At the PBEsol level, a (11-20) thin film of Hg1 O2 Sr1 (about 12 Å thick, with Mg for the outermost Hg) shows a CBM depth below vacuum of 2.2 eV.
At the HSE06 level, a (110) thin film of As1 Rh1 Ti1 (about 8 Å thick (on the ordered crystal's own axes), with Sb for the outermost As) shows a computed minimum direct band gap of 0.433 eV.
At the vdW-DF2 level, rhombohedral As1 B4 P1 Sb2 (space group R3m) (remark: doubtful: it includes the strain energy of another functional's geometry) shows an E_f of 0.3 eV/atom.
According to r2SCAN+SOC, a Pt_Au center in hexagonal Au2 Nb1 (space group P6/mmm) (8.33% Pt) has a density of electronic states g(E) within roughly 0.4 eV on either side of the Fermi level of 0.304 states/eV per atom.
At the r2SCAN+SOC level, the (101) face of tetragonal Al5 Ir4 Ta1 (space group P4/mmm) (8.7 Å film) (remark: doubtful: it includes the strain energy of another functional's geometry) shows a specific surface energy of 2.7 J/m^2.
According to SevenNet-0+D3(BJ) (machine-learned potential), the (001) face of tetragonal Ag1 Ca1 F4 (space group I41/a) (10.1 Å film) has a specific surface energy of 0.5 J/m^2.
At the vdW-DF3-opt1 level, the (001) face of orthorhombic Bi1 Cl1 F2 (space group Cmcm) (7.2 Å film) (remark: doubtful: it includes the strain energy of another functional's geometry) shows a specific surface energy of 0.4 J/m^2.
At the PBEsol level, monoclinic ordered Ge1.5Si1.5N4 (space group Cc) shows a static dielectric constant of 9.
At the r2SCAN+D3(BJ) level, a neutral Vac_Pt center (next to 10 Pt and 2 Sc) in cubic Pt7 Sc1 (space group Fm-3m) (32-atom cell, Pt-rich) shows a formation enthalpy of 1.4 eV.
According to r2SCAN, a (10-10) thin film of Bi1 Na3 Sb2 Sr3 (about 14 Å thick (on the ordered crystal's own axes), with Eu for the outermost Sr) has a highest spin moment of any atom of 6.618 μ_B.
According to PBEsol, the (11-20) face of trigonal Ba1 Ge1 In1 (space group P3m1) (11.4 Å film) has a specific surface energy of 0.7 J/m^2.
According to r2SCAN, monoclinic Be1 Hg4 S1 Se3 Te1 (space group C2) has an E_f of -0.3 eV/atom.
According to HSE06, Cu2SiS3 (space group Imm2) has a cell volume per atom of 18 Å3/atom.
At the HSEsol level, the (100) face of tetragonal Nb7 Ti1 (space group I4/mmm) (11.5 Å film) shows a density of electronic states g(E) within roughly 0.2 eV on either side of the Fermi level of 1.110 states/eV per atom.
At the HSE03 level, the (11-20) face of rhombohedral Ag1 Au2 Rh1 Sc4 (space group R-3m) (11.8 Å film) (remark: doubtful: it includes the strain energy of another functional's geometry) shows a specific surface energy of 1.2 J/m^2.
According to PBEsol, a neutral Vac_Ag center (site 1 of 2) in hexagonal Ag6 Bi1 Mg1 (space group P-6m2) (24-atom cell) has a density of electronic states g(E) within roughly 0.4 eV on either side of the Fermi level of 0.338 states/eV per atom.